Calculated properties

HSE06 gives Ru2Pt3(10-11) surface (space group #166) (film thickness 7.0 Å) (remark: doubtful: it includes the strain energy of another functional's geometry) a surface energy per unit area of 2.43 J/m2.
PBEsol predicts that Ca3Mg4(0001) surface (space group #176) (film thickness 10.9 Å) (remark: doubtful) has an average DOS within approximately ±0.2 eV of the Fermi level of 0.923 states/eV per atom.
MACE-MPA-0 (machine-learned potential) gives NaOsO3 (space group #62) an atomic volume of 11.1 Å³/atom.
LDA gives YScCSe (space group R3m) (remark: doubtful: it includes the strain energy of another functional's geometry) a formation energy from the elements of -1.17 eV per atom.
r2SCAN+D3(BJ)-ATM predicts that an As-on-S substitution (AsS) (site 3 of 5) in Mg3Cd3S5Te (space group #8) (1 in every 15 substituted) has a maximum spin magnetic moment on a single atom of 0.177 μB.
AM05 gives Mg2HgZnTe4(11-20) surface (space group #156) (film thickness 4.5 Å) an electron affinity χ of 2.84 eV.
PET-MAD-S 1.6 (machine-learned potential) gives a neutral Ti vacancy (VTi) in TiPd7 (space group #225) (32-atom supercell, Ti-rich conditions) an energy of formation of 3.01 eV.
BEEF-vdW gives Pd3CuSe6 (space group R3) an average DOS within approximately ±0.4 eV of the Fermi level of 0.497 states/eV per atom.
AM05 predicts that a Ge-on-As substitution (GeAs) in BaMgAsF (space group #129) (1 in every 8 substituted) (remark: doubtful) has a total spin magnetic moment of the cell of 0.332 μB and a maximum spin magnetic moment on a single atom of 0.075 μB.
HSE06+D3 predicts that an isolated sheet of ScClI2 (space group #12) (number of layers: 1) has an electron affinity χ of 3.62 eV.
BEEF-vdW predicts that Pt2Au(110) surface (space group #139) (film thickness 7.9 Å) (remark: doubtful: it includes the strain energy of another functional's geometry) has a surface energy per unit area of 1.44 J/m2.
PBEsol predicts that Au5Al(10-10) surface (space group #189) (film thickness 12.9 Å) (remark: doubtful) has a WF of 5.05 eV.
rVV10 gives an isolated sheet of TiSnPtS6 (space group #146) (4L) (remark: doubtful) an electron affinity χ of 5.64 eV.
PBEsol predicts that a neutral Zn vacancy in Mg2YPd4Zn (space group R-3m) (32-atom cell, from the pure elements) has an energy of formation of 2.10 eV.
BLYP predicts that a neutral Ni-on-Cu antisite (next to 4 Ag, 4 Cu and 4 Sn) in Ag2Cu3NiSn2 (space group Pmm2) (32-atom cell) has an average DOS within approximately ±0.4 eV of the Fermi level of 0.378 states/eV per atom.
HSE06 gives a Se-on-P substitution (SeP) (site 2 of 2) in La4P3F (space group #65) (1 in every 12 substituted) (remark: doubtful: the cells may differ in a second way, such as a distortion that only some of them made, so their differences needn't come from the stated change) a substitution energy of -0.98 eV.
r2SCAN predicts that the (100) surface of Y8IrZn2 (space group C2/m) (8.4 Å film) has a surface energy per unit area of 1.23 J/m2.
mBEEF gives an Ag-on-Au substitution (AgAu) (next to 2 Au, 2 In and 6 Ni) in Ni2Au2In (space group #15) (1 in every 12 substituted) an average DOS within approximately ±0.4 eV of the Fermi level of 0.638 states/eV per atom.
revTPSS gives SnGeC2 (space group #38) (remark: doubtful: it includes the strain energy of another functional's geometry) an energy relative to the composition-weighted average of GeC and SnC in their Cmmm forms of 40.85 meV/atom.
SevenNet-l3i5 (machine-learned potential) gives Mg3IrCu2 (space group P-3m1) a lowest q = 0 optical phonon frequency ν_opt (minus sign if imaginary) of 50.36 1/cm.
r2SCAN predicts that Ga2In8AsP3Sb6 (space group Pm) has a formation energy from the elements of -0.24 eV per atom.
PET-OMAD-S (machine-learned potential) predicts that AgBr3(11-20) surface (space group #166) (film thickness 12.5 Å) has a surface energy per unit area of 0.11 J/m2.
HSE06 predicts that Ag2Al2STe3 (space group #5) has a mean separation ⟨d⟩ between aluminum and its 4 closest neighbors of 2.536 Å.
SG4 predicts that Ag12In3Au (space group Fmm2) (remark: doubtful: it includes the strain energy of another functional's geometry) has a formation energy from the elements of -0.07 eV per atom.
HSE06 predicts that a (10-10) film of Co2Ni2Cu (about 8 Å thick (on the ordered crystal's own axes), with Ir for the outermost Ni) has a calculated energy band gap of 0.00 eV.
OFR2 predicts that a neutral H interstitial in Pd12In3Sb (space group P4/mmm) (32-atom cell, from the pure elements) (remark: doubtful: it includes the strain energy of another functional's geometry) has an energy of formation of -0.37 eV.
r2SCAN gives a Si-on-Ga substitution (SiGa) (site 4 of 6) in Ga3P2As (space group #156) (1 in every 18 substituted) a lattice constant a of 3.895 Å, a cell parameter along the c axis of 19.21 Å, a mean dopant–neighbour distance over the 4 closest atoms of 2.317 Å and a relative change in mean atomic volume of -0.125 %.
GAM gives a neutral Ga-on-Y antisite (GaY) in YScGa (space group #129) (24 atoms per supercell) an average DOS within approximately ±0.4 eV of the Fermi level of 1.191 states/eV per atom.
PBEsol predicts that Cs2Li3At5(010) surface (space group #12) (film thickness 9.6 Å) has an electron affinity χ of 2.41 eV.
PBEsol+DMFT gives a Zn-on-Ni substitution (ZnNi) in beta-NiMn (1 in every 16 substituted) a highest long-lived on-site d-electron moment in the paramagnetic (PM) phase of 3.531 μB and a max. instantaneous d moment of 3.683 μB.
r2SCAN+rVV10 gives neutral interstitial Bi (Bi_i) in PbBi2S4 (space group #166) (28 atoms per supercell) a maximum host-atom displacement of 1.055 Å.
PBEsol gives a neutral Mg-on-Ca antisite (MgCa) (17-fold site) in Ca3Mg3In8 (space group #12) (28-site supercell, all Δμ = 0 relative to the elemental phases) an energy of formation of 1.55 eV.